When a sheet of W4Te3S5 is calculated with RPBE, the average DOS within approximately ±0.4 eV of the Fermi level is 0.232 states/eV per atom.

We ran AM05 on a boron-for-carbon substitution in ZrHfC2 (R-3m) (on 1 of 14 sublattice sites) and found that its average DOS within approximately ±0.4 eV of the Fermi level is 0.165 states/eV per atom.

When a NiRu3(110) slab (Pmmm) (6.5 Å thick) is calculated with DFT (PBE), the WF is 5.15 eV.

We ran PBE+D3(BJ) on an isolated sheet of MoWTe4 (Cm) (thickness of 2 layers) (remark: doubtful) and found that its CBM depth below vacuum is 3.74 eV.

When a ZnHg4Se5(11-20) slab (R3m) (4.3 Å thick) is calculated with DFT (PBE) (remark: doubtful: it includes the strain energy of another functional's geometry), the surface formation energy is 0.08 J/m².

When an isolated sheet of Sn4Se5S3 (Cm) (1L) is calculated with PBE+D3(BJ), the cleavage energy E_cl is 0.35 J/m².

We ran DFT-LDA on Cu9NiPt2 (P4/mmm) (remark: doubtful) and found that its average DOS within approximately ±0.4 eV of the Fermi level is 0.447 states/eV per atom.

We ran DFT-LDA on the neutral molybdenum vacancy in MoNbS2Se2 (P-6m2) (periodic cell with 24 atoms) and found that its average DOS within approximately ±0.4 eV of the Fermi level is 0.700 states/eV per atom.

When Ba4F4ICl3 (I4mm) is calculated with SevenNet-l3i5 (machine-learned potential), the transverse elastic wave velocity in the polycrystal is 1.631 km s⁻¹ and the Debye temperature from elastic constants is 183.2 K.

We ran r²SCAN+rVV10 on SnGe3SSe3 (R3m) (remark: doubtful: it includes the strain energy of another functional's geometry) and found that its ΔH_f is -0.25 eV/atom.

We ran MS2 on Ge2TeS (P4/mmm) and found that its formation energy referenced to the Fm-3m phases of GeS and GeTe is 97.86 meV per atom.

We ran DFT (PBEsol) on a cadmium-for-aluminum substitution in AlGaSb2 (R3m) (+2.4% biaxial strain in the (0001) plane (cubic {111}), 1 in 7 substituted) and found that its cell parameter a is 4.448 Å, its lattice parameter c is 20.99 Å, its mean dopant–neighbour distance over the 4 closest atoms is 2.773 Å and its ΔV/V (per-atom volumes) is -0.045 %.

We ran DFT (PBEsol) on Bi substituting for Se (next to 1 Sn and 2 Ti) in a sheet of TiSnSe4 (4.17% Bi) and found that its average DOS within approximately ±0.4 eV of the Fermi level is 0.280 states/eV per atom.

We ran DFT (r2SCAN) on a wurtzite GeC(10-10) slab (d_slab = 11.3 Å, hydrogen termination) and found that its CBM depth below vacuum is 1.53 eV.

We ran MACE-MPA-0 (machine-learned potential) on HfTi2CN2 (P-3m1) and found that its average volume per atom is 10.5 Å³ per atom.

When Mo3TiC4 (P-6m2) is calculated with DFT (r2SCAN), the computed band gap is 0.00 eV.